Zr2HfSTe5 [#8] was studied in r2SCAN+D3(BJ), where its lattice parameter a equals 15.02 Å, its unit-cell edge length b equals 3.909 Å, its c equals 9.586 Å, its density equals 6.393 g/cm3, its average nearest-neighbor distance equals 2.769 Å and its lattice angle β of the conventional cell equals 107.9 °.
Within PBEsol, a Lu atom occupying a Ho lattice site (Lu_Ho) in AuNi4Ho [#216] (1 in 4) is found to have a lattice parameter a of 6.844 Å, a mean dopant-site bond length (CN = 16) of 2.861 Å and a lattice volume change on a per-atom basis of -0.443 %.